Simulation summary

Calculations on Hf₂Co₃Ni₄ (space group #12) with OFR2 (remark: doubtful: it includes the strain energy of another functional's geometry) yield a formation enthalpy of -0.40 eV per atom.

With PET-OMAD-S (machine-learned potential), we obtain for TaSi₅CGe₅ (space group #156) an elastic modulus C44 of 26.88 GPa, a Poisson's ratio ν_H in the Hill approximation of 0.325, a longitudinal wave velocity of the polycrystalline aggregate of 5.094 km s⁻¹, a polycrystalline transverse sound velocity of 2.596 km s⁻¹ and a Debye temperature (elastic) of 322.6 K.

With rev-vdW-DF2, we obtain for indium monosulfide (InS) (space group #194) an electron effective mass m* of 0.13 m_0. As measured, InS (orthorhombic, Pnnm) has an electron mass of 0.4 m_e.

With r2SCAN meta-GGA, we obtain for SrPbHf₂O₆ (space group #44) a directional harmonic mean hole mass ⟨1/m_h*⟩⁻¹ of 1.840 m_0 and a median optical transition energy of 7.565 eV.

With DFT-LDA, we obtain for ScPd2Cd (space group Fm-3m) a bulk modulus B of 150 GPa.

Calculations on B₅AlN₄P₂ (space group #146) with DFT (PBEsol) yield a formation enthalpy of -0.66 eV per atom.

With rev-vdW-DF2, we obtain for arsenic pentachloride (AsCl₅) (space group #12) (at 1.5 GPa) a theoretical E_gap of 0.91 eV.

Calculations on In₃Se (space group #44) with r2SCAN+SOC yield an average volume per atom of 27.4 Å³ per atom.

With revM11, we obtain for PdGeS₂Te (space group #12) a theoretical E_g^dir of 6.140 eV.

With MACE-MPA-0 (machine-learned potential), we obtain for antimony trioxide (Sb₂O₃) (space group #63) (remark: doubtful: it includes the strain energy of another functional's geometry) a relative energy vs. the Pccn polymorph of 256.2 meV/atom.

With r2SCAN meta-GGA, we obtain for Mg₃Pt₃Al₂ (space group #71) a theoretical density of 9.462 g cm⁻³, an average nearest-neighbor distance ⟨d_NN⟩ of 2.630 angstrom, a cell length a of 3.875 angstrom, a unit-cell edge length b of 4.066 angstrom, a lattice constant c of 15.86 angstrom and an average of the 12 shortest interatomic distances from the Al site of 2.761 angstrom.

With SevenNet-l3i5 (machine-learned potential), we obtain for MgCdCo₂Ni₂In₂ (space group #115) (at 4 GPa) an average volume per atom of 14.6 Å³ per atom.